DFT results

formula	symmetry	theory	remark	top optical phonon [cm⁻¹]
BaMgGaSn2	I-4m2	PBEsol	without LO-TO splitting	220